Computed values

r²SCAN run on Si, Se_Si-Te_Si pair, lowest-energy structure taken separately for each charge finished: algebraically smallest eigenvalue of P_ij, the elastic dipole tensor, in the +2 charge state with E_F at the valence-band edge (positive if the crystal expands) = 7.9 eV, intermediate principal double-force moment of the defect (elastic dipole, positive = expansive), charge +2, Fermi level at the top of the valence band = 7.9 eV, P_1 in the +2 charge state for E_F = E_v (elastic dipole principal values ordered P_1 ≥ P_2 ≥ P_3, positive for dilatation of the crystal) = 18.7 eV
DD-r2SCAN run on polar orthorhombic HfO₂ (Pca2₁), C_O-Y_Hf pair, lowest-energy structure taken separately for each charge (remark: the supercell may bias an open shell's anisotropy; not checked against measurements) finished: lowest eigenvalue of the elastic dipole tensor in charge state 0 (positive for lattice expansion) = 0.4 eV, intermediate eigenvalue of the elastic dipole tensor in charge state 0 (positive for lattice expansion) = 17.5 eV, largest principal value of the elastic dipole tensor in charge state 0 (positive for lattice expansion) = 25.4 eV
r²SCAN run on rutile GeO2 (P42/mnm), Ga on Ge's site next to Sb on Ge's site, in its lowest form at each charge (remark: not checked against measurements) finished: lowest eigenvalue of the elastic dipole tensor in charge state 0 (positive for lattice expansion) = 10.9 eV, intermediate eigenvalue of the elastic dipole tensor in charge state 0 (positive for lattice expansion) = 14.5 eV, largest principal value of the elastic dipole tensor in charge state 0 (positive for lattice expansion) = 18.1 eV
PBEsol run on zircon-type HfSiO₄, Mnᵢ, in the lowest-lying minimum on its diffusion path (remark: the supercell may bias an open shell's anisotropy; not checked against measurements) finished: algebraically smallest eigenvalue of P_ij, the elastic dipole tensor, in the +3 charge state with E_F at the valence-band edge (positive if the crystal expands) = 11.1 eV, intermediate principal double-force moment of the defect (elastic dipole, positive = expansive), charge +3, Fermi level at the top of the valence band = 13.9 eV, P_1 in the +3 charge state for E_F = E_v (elastic dipole principal values ordered P_1 ≥ P_2 ≥ P_3, positive for dilatation of the crystal) = 20.3 eV
PBEsol run on GaP, Asᵢ, in the lowest-lying minimum on its diffusion path (remark: a rival form or path lies close; not checked against measurements) finished: algebraically smallest eigenvalue of P_ij, the elastic dipole tensor, in the +1 charge state with E_F at the valence-band edge (positive if the crystal expands) = 9.1 eV, intermediate principal double-force moment of the defect (elastic dipole, positive = expansive), charge +1, Fermi level at the top of the valence band = 11.8 eV, P_1 in the +1 charge state for E_F = E_v (elastic dipole principal values ordered P_1 ≥ P_2 ≥ P_3, positive for dilatation of the crystal) = 21.9 eV
DD-r2SCAN run on sapphire (Al₂O₃), F_O-Hf_Al pair, lowest-energy structure taken separately for each charge (remark: the supercell may bias an open shell's anisotropy; not checked against measurements) finished: algebraically smallest eigenvalue of P_ij, the elastic dipole tensor, in the +1 charge state with E_F at the valence-band edge (positive if the crystal expands) = 13.8 eV, intermediate principal double-force moment of the defect (elastic dipole, positive = expansive), charge +1, Fermi level at the top of the valence band = 18.9 eV, P_1 in the +1 charge state for E_F = E_v (elastic dipole principal values ordered P_1 ≥ P_2 ≥ P_3, positive for dilatation of the crystal) = 35.2 eV
DD-r2SCAN run on GaAs, Mg_Ga-v_As pair, lowest-energy structure taken separately for each charge (remark: the spin is unsure) finished: algebraically smallest eigenvalue of P_ij, the elastic dipole tensor, in the -2 charge state with E_F at the valence-band edge (positive if the crystal expands) = -14.9 eV, intermediate principal double-force moment of the defect (elastic dipole, positive = expansive), charge -2, Fermi level at the top of the valence band = -12.1 eV, P_1 in the -2 charge state for E_F = E_v (elastic dipole principal values ordered P_1 ≥ P_2 ≥ P_3, positive for dilatation of the crystal) = 0.2 eV
r²SCAN run on GaSb, Cuᵢ, in the lowest-lying minimum on its diffusion path (remark: a rival form or path lies close; not checked against measurements) finished: algebraically smallest eigenvalue of P_ij, the elastic dipole tensor, in the +1 charge state with E_F at the valence-band edge (positive if the crystal expands) = 3.5 eV, intermediate principal double-force moment of the defect (elastic dipole, positive = expansive), charge +1, Fermi level at the top of the valence band = 3.5 eV, P_1 in the +1 charge state for E_F = E_v (elastic dipole principal values ordered P_1 ≥ P_2 ≥ P_3, positive for dilatation of the crystal) = 5.0 eV
DD-r2SCAN run on 4H-SiC, P_C-Ti_Si pair, lowest-energy structure taken separately for each charge (remark: not checked against measurements) finished: algebraically smallest eigenvalue of P_ij, the elastic dipole tensor, in the +1 charge state with E_F at the valence-band edge (positive if the crystal expands) = 7.1 eV, intermediate principal double-force moment of the defect (elastic dipole, positive = expansive), charge +1, Fermi level at the top of the valence band = 30.1 eV, P_1 in the +1 charge state for E_F = E_v (elastic dipole principal values ordered P_1 ≥ P_2 ≥ P_3, positive for dilatation of the crystal) = 30.1 eV
r²SCAN run on hexagonal La2O3 (P-3m1), Zr on La's site next to interstitial O, in its lowest form at each charge (remark: not checked against measurements) finished: algebraically smallest eigenvalue of P_ij, the elastic dipole tensor, in the -1 charge state with E_F at the valence-band edge (positive if the crystal expands) = 2.0 eV, intermediate principal double-force moment of the defect (elastic dipole, positive = expansive), charge -1, Fermi level at the top of the valence band = 2.0 eV, P_1 in the -1 charge state for E_F = E_v (elastic dipole principal values ordered P_1 ≥ P_2 ≥ P_3, positive for dilatation of the crystal) = 7.4 eV
r²SCAN run on tetragonal rutile SnO₂, S_O-v_O pair, in the lowest-lying minimum on its diffusion path (remark: a rival form or path lies close; not checked against measurements) finished: algebraically smallest eigenvalue of P_ij, the elastic dipole tensor, in the +2 charge state with E_F at the valence-band edge (positive if the crystal expands) = 10.7 eV, intermediate principal double-force moment of the defect (elastic dipole, positive = expansive), charge +2, Fermi level at the top of the valence band = 14.9 eV, P_1 in the +2 charge state for E_F = E_v (elastic dipole principal values ordered P_1 ≥ P_2 ≥ P_3, positive for dilatation of the crystal) = 22.7 eV
r²SCAN run on ZnO, Ag_Zn-v_O pair, lowest-energy structure taken separately for each charge (remark: not checked against measurements) finished: algebraically smallest eigenvalue of P_ij, the elastic dipole tensor, in the +1 charge state with E_F at the valence-band edge (positive if the crystal expands) = 6.7 eV, intermediate principal double-force moment of the defect (elastic dipole, positive = expansive), charge +1, Fermi level at the top of the valence band = 9.1 eV, P_1 in the +1 charge state for E_F = E_v (elastic dipole principal values ordered P_1 ≥ P_2 ≥ P_3, positive for dilatation of the crystal) = 9.5 eV
r²SCAN run on β-Ga₂O₃ (C2/m), F_O-Fe_Ga pair, lowest-energy structure taken separately for each charge (remark: the supercell may bias an open shell's anisotropy; not checked against measurements) finished: algebraically smallest eigenvalue of P_ij, the elastic dipole tensor, in the +1 charge state with E_F at the valence-band edge (positive if the crystal expands) = 1.9 eV, intermediate principal double-force moment of the defect (elastic dipole, positive = expansive), charge +1, Fermi level at the top of the valence band = 3.9 eV, P_1 in the +1 charge state for E_F = E_v (elastic dipole principal values ordered P_1 ≥ P_2 ≥ P_3, positive for dilatation of the crystal) = 4.8 eV
DD-r2SCAN run on bixbyite In₂O₃ (Ia3̄), Mg_In-Ti_In pair, lowest-energy structure taken separately for each charge (remark: not checked against measurements) finished: lowest eigenvalue of the elastic dipole tensor in charge state 0 (positive for lattice expansion) = -14.7 eV, intermediate eigenvalue of the elastic dipole tensor in charge state 0 (positive for lattice expansion) = -13.8 eV, largest principal value of the elastic dipole tensor in charge state 0 (positive for lattice expansion) = -12.7 eV
r²SCAN run on monoclinic ZrO₂, Ta_Zr-Hᵢ pair, lowest-energy structure taken separately for each charge (remark: the pair may not be bound; not checked against measurements) finished: algebraically smallest eigenvalue of P_ij, the elastic dipole tensor, in the +2 charge state with E_F at the valence-band edge (positive if the crystal expands) = -10.2 eV, intermediate principal double-force moment of the defect (elastic dipole, positive = expansive), charge +2, Fermi level at the top of the valence band = -2.9 eV, P_1 in the +2 charge state for E_F = E_v (elastic dipole principal values ordered P_1 ≥ P_2 ≥ P_3, positive for dilatation of the crystal) = 0.9 eV
r²SCAN run on ordered Hf₀.₅Zr₀.₅O₂ (Pc), N_O-Y_Zr pair, ordered alloy, lowest-energy configuration for each charge state (remark: not checked against measurements) finished: lowest eigenvalue of the elastic dipole tensor in charge state 0 (positive for lattice expansion) = 3.8 eV, intermediate eigenvalue of the elastic dipole tensor in charge state 0 (positive for lattice expansion) = 15.9 eV, largest principal value of the elastic dipole tensor in charge state 0 (positive for lattice expansion) = 21.7 eV
HSE06 run on C (Fd-3m), S on C's site next to a vacancy of C, in the lowest form on its migration path (remark: the same calculation in r2SCAN missed its lab check) finished: lowest eigenvalue of the elastic dipole tensor in charge state 0 (positive for lattice expansion) = -29.8 eV, intermediate eigenvalue of the elastic dipole tensor in charge state 0 (positive for lattice expansion) = 19.1 eV, largest principal value of the elastic dipole tensor in charge state 0 (positive for lattice expansion) = 19.1 eV
DD-r2SCAN run on beta-Si₃N₄, Al_Si-Si_N pair, lowest-energy structure taken separately for each charge (remark: the pair may not be bound; not checked against measurements) finished: lowest eigenvalue of the elastic dipole tensor in charge state 0 (positive for lattice expansion) = 13.5 eV, intermediate eigenvalue of the elastic dipole tensor in charge state 0 (positive for lattice expansion) = 37.3 eV, largest principal value of the elastic dipole tensor in charge state 0 (positive for lattice expansion) = 42.2 eV
HSE06 run on AlN, Be_Al-Zr_Al pair, lowest-energy structure taken separately for each charge (remark: not checked against measurements) finished: algebraically smallest eigenvalue of P_ij, the elastic dipole tensor, in the -1 charge state with E_F at the valence-band edge (positive if the crystal expands) = -4.4 eV, intermediate principal double-force moment of the defect (elastic dipole, positive = expansive), charge -1, Fermi level at the top of the valence band = 11.7 eV, P_1 in the -1 charge state for E_F = E_v (elastic dipole principal values ordered P_1 ≥ P_2 ≥ P_3, positive for dilatation of the crystal) = 15.9 eV
HSE06 run on AlAs, Te_As-v_Al pair, lowest-energy structure taken separately for each charge (remark: not checked against measurements) finished: algebraically smallest eigenvalue of P_ij, the elastic dipole tensor, in the -1 charge state with E_F at the valence-band edge (positive if the crystal expands) = -3.6 eV, intermediate principal double-force moment of the defect (elastic dipole, positive = expansive), charge -1, Fermi level at the top of the valence band = 0.4 eV, P_1 in the -1 charge state for E_F = E_v (elastic dipole principal values ordered P_1 ≥ P_2 ≥ P_3, positive for dilatation of the crystal) = 1.9 eV
DD-r2SCAN run on ZrSiO4 (I41/amd), Y on Zr's site next to interstitial H, in its lowest form at each charge (remark: not checked against measurements) finished: lowest eigenvalue of the elastic dipole tensor in charge state 0 (positive for lattice expansion) = 11.4 eV, intermediate eigenvalue of the elastic dipole tensor in charge state 0 (positive for lattice expansion) = 13.2 eV, largest principal value of the elastic dipole tensor in charge state 0 (positive for lattice expansion) = 18.0 eV
PBEsol run on CaF₂ (Fm3̄m), Niᵢ, in the lowest-lying minimum on its diffusion path (remark: not checked against measurements) finished: lowest eigenvalue of the elastic dipole tensor in charge state 0 (positive for lattice expansion) = 7.2 eV, intermediate eigenvalue of the elastic dipole tensor in charge state 0 (positive for lattice expansion) = 13.0 eV, largest principal value of the elastic dipole tensor in charge state 0 (positive for lattice expansion) = 16.8 eV
r²SCAN run on Ge, Si_Ge-Hᵢ pair, lowest-energy structure taken separately for each charge finished: algebraically smallest eigenvalue of P_ij, the elastic dipole tensor, in the -1 charge state with E_F at the valence-band edge (positive if the crystal expands) = -1.0 eV, intermediate principal double-force moment of the defect (elastic dipole, positive = expansive), charge -1, Fermi level at the top of the valence band = 0.8 eV, P_1 in the -1 charge state for E_F = E_v (elastic dipole principal values ordered P_1 ≥ P_2 ≥ P_3, positive for dilatation of the crystal) = 0.8 eV
DD-r2SCAN run on GaN, Ge_Ga-Nᵢ pair, lowest-energy structure taken separately for each charge (remark: the pair may not be bound; not checked against measurements) finished: algebraically smallest eigenvalue of P_ij, the elastic dipole tensor, in the +2 charge state with E_F at the valence-band edge (positive if the crystal expands) = 12.1 eV, intermediate principal double-force moment of the defect (elastic dipole, positive = expansive), charge +2, Fermi level at the top of the valence band = 15.1 eV, P_1 in the +2 charge state for E_F = E_v (elastic dipole principal values ordered P_1 ≥ P_2 ≥ P_3, positive for dilatation of the crystal) = 22.8 eV